Within r²SCAN, LaIr2Al2 [I4/mmm] is found to have an elastic shear modulus of 26.3 GPa, an E-modulus of 74.1 GPa, a Poisson ratio of 0.41, a density ρ of 10.1 g/cc, a K of 134 GPa and a universal anisotropy index A^U of 0.75.

Mg6 Pt1 [Cmcm, no. 63] was studied in r²SCAN, where its average Bader volume of Mg equals 11.0 Å3 and its average Bader volume of Pt equals 63.1 Å3.

Pt2NiAl [I4/mmm] was studied in r²SCAN (remark: metallic, and in good metals electrons carry most of the heat), where its K/G equals 2.52, its longitudinal wave speed cL equals 4.83 km/s, its transverse acoustic velocity equals 2.46 km/s, its mean sound velocity vm equals 2.76 km/s, its Debye characteristic temperature equals 343 K and its minimum phonon thermal conductivity equals 0.95 W m-1 K-1.

Within r²SCAN, RbSr4(BO3)3 [Ama2] is found to have a minimum B–O interatomic distance of 1.36 Å, a minimum Sr–O interatomic distance of 2.51 Å and a minimum Rb–O interatomic distance of 2.96 Å.

Br1 Cl7 Pu3 [P3m1, no. 156] was studied in r2SCAN+rVV10, where its formation energy equals -2.3 eV/atom.

Within r²SCAN, Ag4 Ga3 Sn1 Sr2 [P-4m2, no. 115] is found to have a spectral width of the hyperbolic regime of 0.00 eV and an average interband ε₂ between 800 and 2500 nm of 42.

La2MgP2 [P4/mbm] was studied in r²SCAN, where its Mg quadrupolar coupling constant CQ (absolute value) equals 4.87 MHz, its highest zero-field quadrupole resonance frequency of the Mg nuclei equals 1.46 MHz, its principal component of the electric field gradient at the phosphorus site equals 4.15 ×10²¹ V/m² and its EFG asymmetry parameter η at the P site equals 0.23.

Within r²SCAN, Ba1 F1 Mn1 P1 [P4/nmm, no. 129] is found to have a θCW of -2620 K.

Al1 Au4 Ti1 [C2/m, no. 12] was studied in r²SCAN, where its formation energy equals -0.4 eV/atom.

Within r²SCAN, Hf1 In3 Ni1 Rh2 Zr2 [Amm2, no. 38] is found to have a plasma energy ħω_p of 2.50 eV, an rms band velocity at the Fermi level of 3.30 ×10⁵ m/s, a ρ0λ product of 29.2 ×10⁻¹⁶ Ω m², a minimum plasma frequency of 1.27 eV, an ωp,max of 3.93 eV and a product of resistivity and electron mean free path along the most favourable axis of 12.8 ×10⁻¹⁶ Ω m².

MAX-phase Ti2GaC was studied in r²SCAN, where its plasma energy ħω_p equals 3.88 eV, its rms band velocity at the Fermi level equals 4.96 ×10⁵ m/s, its ρ0λ product equals 16.8 ×10⁻¹⁶ Ω m², its minimum plasma frequency equals 1.96 eV, its ωp,max equals 4.54 eV and its product of resistivity and electron mean free path along the most favourable axis equals 12.6 ×10⁻¹⁶ Ω m².

Cl5 In2 Li1 V1 [Cmc2_1, no. 36] was studied in r2SCAN+U+rVV10, where its cell volume per atom equals 25 Å³/atom.

Ca2 Ga1 Nb1 O6 [C2/m, no. 12] was studied in r²SCAN, where its elastic shear modulus equals 91.2 GPa, its E-modulus equals 235 GPa, its Poisson ratio equals 0.29, its density ρ equals 4.88 g/cc, its K equals 182 GPa and its universal anisotropy index A^U equals 0.10.

Within r2SCAN+rVV10, Bi1 P2 Sr4 [I-42d, no. 122] is found to have a Bi quadrupolar coupling constant CQ (absolute value) of 119 MHz, a highest zero-field quadrupole resonance frequency of the Bi nuclei of 19.9 MHz, a principal component of the electric field gradient at the phosphorus site of -2.55 ×10²¹ V/m² and an EFG asymmetry parameter η at the P site of 0.34.

Within r2SCAN with spin–orbit coupling, Ac1 F8 Rb2 Tl1 [P2/m, no. 10] is found to have a VB spin splitting of 0.00 meV, a valence-band spin-splitting constant of 0.00 eV Å, a conduction band spin-splitting energy of 0.00 meV and a CB spin-splitting coefficient α of 0.00 eV Å.

Within r²SCAN, Au1 Ni2 Sc2 [P4/mbm, no. 127] is found to have a 3d orbital population per Sc atom (occupied states) of 1.9, an occupied Sc 3d band center relative to the Fermi level of -2.37 eV, a 3d orbital population per Ni atom (occupied states) of 8.9, an occupied Ni 3d band center relative to the Fermi level of -2.00 eV, a 5d orbital population per Au atom (occupied states) of 9.6 and an occupied Au 5d band center relative to the Fermi level of -5.10 eV.

Sr4GeBr4 [C2/m] was studied in HSE, where its theoretical smallest valence-to-conduction band separation at the same k-point equals 0.94 eV and its theoretical energy gap including spin-orbit interaction equals 0.90 eV.

Within r²SCAN, Mg5 Pt1 Rh2 [Pbam, no. 55] is found to have a reflectance at 450 nm of 56 %, a reflectance at 550 nm of 54 %, a reflectance at 633 nm of 55 % and a reflectance at 650 nm of 55 %.

Within r²SCAN, CsRb3Hg2Pb2 [Pm] is found to have a cell volume per atom of 44 Å³/atom.

Within r2SCAN+U+rVV10, C4H6Mn2O6 [P2_1/c, no. 14] is found to have a hole effective mass along the b axis of 3.2 m_e, an effective mass of holes in the c direction of 12 m_e and an effective mass of holes normal to the (100) plane of 43 m_e.

B4 Ir3 La2 Rh3 [P2/m, no. 10] was studied in r²SCAN, where its 5d orbital population per Ir atom (occupied states) equals 7.8, its occupied Ir 5d band center relative to the Fermi level equals -3.62 eV, its 2p orbital population per B atom (occupied states) equals 2.4 and its occupied B 2p band center relative to the Fermi level equals -4.47 eV.

Within r2SCAN+rVV10, Cs1 P2 S3 Sc1 Se4 [C2, no. 5] is found to have a principal component of the electric field gradient at the cesium site of 5.14 ×10²¹ V/m², an EFG asymmetry parameter η at the Cs site of 0.66, a Cs quadrupolar coupling constant CQ (absolute value) of 0.426 MHz, a highest zero-field quadrupole resonance frequency of the Cs nuclei of 0.087 MHz, a principal component of the electric field gradient at the scandium site of -0.93 ×10²¹ V/m² and an EFG asymmetry parameter η at the Sc site of 0.73.

Within r²SCAN, Ag2 Ba1 Cu1 F8 [I-4, no. 82] is found to have a fractional change in magnetic moment per fractional change in volume of 0.26 and a K of 60.0 GPa.

Within r2SCAN+rVV10, pyridine iodine monochloride (C5H5NICl) [P-1, no. 2] is found to have a 24 component of the elastic stiffness tensor in Voigt notation of 0.6 GPa, a 25 component of the elastic stiffness tensor in Voigt notation of -3.3 GPa, a 26 component of the elastic stiffness tensor in Voigt notation of -3.3 GPa, a 34 component of the elastic stiffness tensor in Voigt notation of 1.8 GPa, a 35 component of the elastic stiffness tensor in Voigt notation of 7.0 GPa and a 36 component of the elastic stiffness tensor in Voigt notation of 2.0 GPa.

Within r²SCAN, Mg3 Sc2 Y3 [Immm, no. 71] is found to have a resistivity–mean free path product along the worst axis of 36.2 ×10⁻¹⁶ Ω m² and a transport spin polarisation of -6 %.

Cl7 Cs3 Ni1 [P4/mbm, no. 127] was studied in r2SCAN+U+rVV10 (remark: elastically unstable), where its 11 component of the elastic stiffness tensor in Voigt notation equals 21.1 GPa, its 12 component of the elastic stiffness tensor in Voigt notation equals 25.0 GPa, its 13 component of the elastic stiffness tensor in Voigt notation equals 11.8 GPa, its 33 component of the elastic stiffness tensor in Voigt notation equals 37.8 GPa, its 44 component of the elastic stiffness tensor in Voigt notation equals 9.0 GPa and its 66 component of the elastic stiffness tensor in Voigt notation equals 15.6 GPa.

Within r2SCAN+rVV10, Tl2GeBr4 [C2/m] is found to have a cell volume per atom of 31 Å³/atom.

rhodium monoxide (RhO) [P4_2/mmc, no. 131] was studied in r²SCAN, where its cell volume per atom equals 11 Å³/atom.

Within r2SCAN+rVV10, Tl4Nd3BiS8 [R-3m] is found to have a formation energy of -1.4 eV/atom.

Within r²SCAN, Ba3 Rh2 Sn3 [Cmcm, no. 63] is found to have a mean Bader charge on barium atoms of 1.18 e, a mean Bader charge on rhodium atoms of -1.09 e and a mean Bader charge on tin atoms of -0.45 e.

Within r2SCAN+rVV10, C6H6AgClN4O4 [P-1, no. 2] is found to have an E(VB) − E(VB−1) of 0.01 eV.

Within r²SCAN, Br2 F4 Ir1 Rb2 [I4/mmm, no. 139] is found to have a formation energy of -2.0 eV/atom.